First-principles data

DFT-PBE gives FeMn$_{2}$Ni (P4/mmm) a formation energy of 0.07 eV/atom.